Calculated properties

crystal, symmetry, case, method, remark, result
x = 1.5 composition of a-SiOₓ modeled by Si44O66, -, "one Ar atom, at one cell's lowest site, centred 3.36 Å from the nearest atom of the undisturbed glass, closest contact Ar to O 3.38 Å", rev-vdW-DF2 on r2SCAN+rVV10 geometries, not checked against measurements; the glass is a bond-switching model, "incorporation energy E_inc (free-gas reference, negative means bound) -0.28 eV"
fcc Cu Σ5(210)[001] symmetric tilt grain boundary with substitutional Sc, -, "one Sc atom per 0.14 nm² of boundary, pulled along its normal at 0 K with the lateral lattice held, 30-site bicrystal 3.6 Å across at its narrowest with boundaries 12 Å apart, strain counted from the clean bicrystal's length", r2SCAN, -, "length of the most elongated Cu–Cu bond at 0% strain 2.41 Å; largest inscribed sphere radius at 0% strain, with atoms treated as points 1.8 Å"
EtSH/NiO(100) (clean surface), -, "coverage 0.73 per nm², intact", r2SCAN+rVV10, not checked against measurements; no Hubbard U, E_ad (negative values indicate attraction to the surface) -1.01 eV
"HfO2:(Al,W) in the polar Pca2₁ phase, on 6.25% and 3.12% of cation sites respectively", -, "stress-free, one quasi-random Hf29Al2WO64 cell, single domain, axis 1 the long one and 3 along the polarization as counted from fluorite", HSE06, "not checked against measurements; uncertain, as one strain is very soft", piezoelectric coefficient d33 -3.6 pm/V; piezoelectric coefficient d31 -14.4 pm/V; piezoelectric coefficient d32 -0.3 pm/V; piezoelectric coefficient d15 -15.9 pm/V; piezoelectric coefficient d24 5.2 pm/V
MgO, "Fm-3m, cubic", "interstitial oxygen, charge -2, Td symmetry, local vibrational mode: the only one, 3-fold degenerate", PBEsol at r2SCAN's lattice, "its lab check passed, but had no case like this", ω_harm 813 1/cm
CH3C(ads) → CH3(ads) + C(ads) on Rh(100), -, -, rev-vdW-DF2, -, d_TS(C–C) of the breaking bond 2.00 Å; TS imaginary mode frequency with a frozen slab (absolute value) 401 1/cm; Bader charge on the adsorbate in the transition state (net) -0.42 e; change in forward activation energy on including zero-point energy -0.07 eV
HfSiO4, I41/amd, "Ti on Hf's site, charge -1, spin 1/2, about D2d symmetry, nucleus: O with 1 Si at 1.61 Å, 1 Ti at 2.12 Å and 1 Hf at 2.20 Å, 2.12 Å from the atom with the most spin, mean of 4 alike", PBEsol on HSE06 geometries, -, Fermi contact hyperfine coupling a_iso of ¹⁷O 7.21 MHz; uniaxial hyperfine constant b of the oxygen-17 nucleus (A∥ = a + 2b) -1.74 MHz; nuclear quadrupole coupling constant of ¹⁷O 2.82 MHz; spin-up minus spin-down electron count in the atom's Voronoi cell 0.020 electrons
"initially bare NbN(100), after replacing 10.3 N per nm² by O", -, "removal of one surface atom as NbO2(g), 0.78 nm² cell", r2SCAN+rVV10, "not checked against measurements; a rebuilt layer, which a real surface needn't reach; an upper bound", "energy cost of removal at the easiest site found, with any ligands abstracted from the surface 6.59 eV"